Computed values

Q: What does DD-r2SCAN give for the Mg_Si defect in low quartz (silica) (net magnetization 1 μB (q = -1), 0 μB (q = -2))?
A: The (1-/2-) double acceptor level above the valence band is 4.88 eV and the (1-/2-) double acceptor level below the conduction band is 5.70 eV.

Q: What does HSE give for Ag on W's site in 2H-WSe2 (P63/mmc) (remark: less sure for a partly filled d or f shell; a lower state may be missing)?
A: The (1+/0) donor level above the valence band is 0.22 eV, the (1+/0) donor level below the conduction band is 1.29 eV, the (0/1-) acceptor level above the valence band is 0.62 eV, the (0/1-) acceptor level below the conduction band is 0.89 eV, the (1-/2-) double acceptor level above the valence band is 1.18 eV and the (1-/2-) double acceptor level below the conduction band is 0.33 eV.

Task: estimate the HISS result for the v_O–Ga_Zn pair in IGZO (P2/m) (ordered cation arrangement, O site bonded to 3 In and 1 Zn at 2.12 Å on average, net magnetization 0 μB (q = +3), 1 μB (q = +2)) (remark: one charge is never the lowest (negative U); the pair isn't bound at some charges; this method missed its lab check).
Answer: (3+/2+) triple donor level above the valence band 3.15 eV and (3+/2+) triple donor level below the conduction band 0.90 eV

Task: estimate the HSE result for the O_i–Cl_O pair in sapphire (alumina) (energetically preferred configuration in each charge state) (remark: not checked against measurements).
Answer: (1+/1-) transition level above the valence band 3.82 eV, pressure dependence of the (+1/-1) level above E_V, d(E_T − E_V)/dP 0 meV/GPa and ∂(E_CBM − ε(+1/-1))/∂P 51 meV/GPa

Q: What does rev-vdW-DF2 give for Pt_Mo + H adatom pair in a suspended 2H-MoS2 monolayer (remark: such values missed their lab check)?
A: The (0/1-) acceptor level above the valence band is 1.30 eV, the (0/1-) acceptor level below the conduction band is 0.43 eV and the absolute (0/-1) transition level (vacuum level = 0) is -4.86 eV.

Task: estimate the r2SCAN with HSE06 band edges result for the Cu_i defect in monoclinic gallium oxide (remark: a lower state may be missing; less sure for a partly filled d or f shell; the host's gap may be too narrow).
Answer: (2+/1+) double donor level above the valence band 1.29 eV and (2+/1+) double donor level below the conduction band 2.90 eV

Q: What does r2SCAN+rVV10 with HSE06 band edges + a polaron self-interaction correction give for the Sn_As defect in indium arsenide (remark: spin-orbit coupling matters here, and is left out; may be too deep; a charge may not be stable; this method missed its lab check)?
A: The (0/1-) acceptor level above the valence band is 0.40 eV and the (0/1-) acceptor level below the conduction band is 0.03 eV.
In the lab, InAs (F-43m) shows a defect level above the valence band of 0.01 eV (for Sn, acceptor).

Task: estimate the DD-RSH-CAM result for the Sn_S defect in wurtzite cadmium sulfide.
Answer: (0/1-) acceptor level above the valence band 2.32 eV and (0/1-) acceptor level below the conduction band 0.49 eV

Task: estimate the DD-RSH-CAM result for the Ir_C defect in cubic diamond (carbon) (remark: spin-orbit coupling matters here, and is left out; less sure for a partly filled d or f shell).
Answer: (1+/0) donor level above the valence band 3.38 eV, (1+/0) donor level below the conduction band 2.17 eV, (0/1-) acceptor level above the valence band 4.46 eV and (0/1-) acceptor level below the conduction band 1.10 eV

Task: estimate the r²SCAN result for the v_Si–B_Si pair in 4H-silicon carbide (both defect sites at hexagonal (h) Si positions, net magnetization 2 μB in charge state -1 and 3 μB in charge state -2, with charge state -1 in a metastable structure) (remark: may be a broken-symmetry spin state; the spin is unsure; the pair isn't bound at some charges; this method missed its lab check).
Answer: (1-/2-) double acceptor level above the valence band 1.38 eV and (1-/2-) double acceptor level below the conduction band 1.23 eV

Task: estimate the HSE result for B on Zr's site in ZrO2 (Pca21) (remark: the host's gap may be too narrow; not checked against measurements).
Answer: (2+/1+) double donor level above the valence band 0.93 eV, (2+/1+) double donor level below the conduction band 4.60 eV, (1+/1-) transition level above the valence band 1.29 eV and (1+/1-) transition level below the conduction band 4.24 eV

Q: What does HSE give for the W_i defect in sinoite (disilicon dinitride oxide) (remark: a lower state may be missing; spin-orbit coupling matters here, and is left out; less sure for a partly filled d or f shell; a charge may not be stable; the carriers may be the host's own; the host's gap may be too narrow; this method missed its lab check)?
A: The (3-/4-) transition level above the valence band is 6.58 eV and the (3-/4-) transition level below the conduction band is 0.02 eV.